Simulation summary

Mg3 S4 Ta1 [Cmmm] by LAK → D(E) averaged from about 0.2 eV below to about 0.2 eV above E_F 0.366 states/eV per atom
FeCoNi3 [R3m], at 4 GPa by DFT (PBEsol) → D(E) averaged from about 0.2 eV below to about 0.2 eV above E_F 1.033 states/eV per atom, electron spin polarization in an energy window around E_F -62.22 %, maximum spin magnetic moment on a single atom 2.366 μ_B
Co1 Ni2 Pd1 Si4 [Pm], (001)-plane biaxial strain: -1.5% by DFT (PBEsol) → D(E) averaged from about 0.2 eV below to about 0.2 eV above E_F 0.260 states/eV per atom, E(ε) − E(0) 5.826 meV/atom, average in-plane stress (tensile positive) -4.896 GPa
Mn2 P2 Sc1 [I4/mmm] by PBEsol+SOC → D(E) averaged from about 0.2 eV below to about 0.2 eV above E_F 0.804 states/eV per atom, maximum spin magnetic moment on a single atom 0.681 μ_B, maximum absolute local orbital moment 0.005 μ_B
Cr2 Ge1 Mo1 [Ama2], -3% biaxial (010) strain at constant perpendicular cell length by DFT (LDA) → D(E) averaged from about 0.2 eV below to about 0.2 eV above E_F 0.654 states/eV per atom
Ba1 Bi1 Ca1 O6 Sn1 [F-43m], at a pressure of 9 GPa by DFT (r2SCAN) → D(E) averaged from about 0.2 eV below to about 0.2 eV above E_F 0.103 states/eV per atom
Cu3 Pd3 Sn2 [Pmmm] by DFT (PBEsol) → D(E) averaged from about 0.2 eV below to about 0.2 eV above E_F 0.423 states/eV per atom, polycrystalline shear modulus in the Voigt-Reuss-Hill approximation 38.64 GPa, VRH Young's modulus 107.2 GPa, Voigt-Reuss-Hill Poisson ratio ν_VRH 0.387, longitudinal acoustic velocity (polycrystalline average) 4.466 km/s, shear sound speed (polycrystalline) 1.917 km/s
Se3 Sr4 [R-3m] by rev-vdW-DF2 → D(E) averaged from about 0.2 eV below to about 0.2 eV above E_F 0.146 states/eV per atom, polycrystalline shear modulus in the Voigt-Reuss-Hill approximation 19.16 GPa, VRH Young's modulus 48.23 GPa, Voigt-Reuss-Hill Poisson ratio ν_VRH 0.259, longitudinal acoustic velocity (polycrystalline average) 3.834 km/s, shear sound speed (polycrystalline) 2.188 km/s
hcp In by DFT (LDA) → D(E) averaged from about 0.2 eV below to about 0.2 eV above E_F 0.443 states/eV per atom, mean Fermi velocity ⟨v_F⟩ 14.09 10⁵ m/s, relative total energy (I4/mmm phase taken as zero) 7.24 meV/atom
ZnHg2SSe2 [P3m1] by DFT (LDA) → D(E) averaged from about 0.2 eV below to about 0.2 eV above E_F 0.420 states/eV per atom
Ag3 Pd5 [Imm2] by hybrid DFT (HSE06) → D(E) averaged from about 0.2 eV below to about 0.2 eV above E_F 0.529 states/eV per atom
Se2 Sn1 [P63/mmc] by r2SCAN+rVV10 (remark: doubtful) → D(E) averaged from about 0.2 eV below to about 0.2 eV above E_F 0.301 states/eV per atom, relative total energy (I4/mcm phase taken as zero) 53.22 meV/atom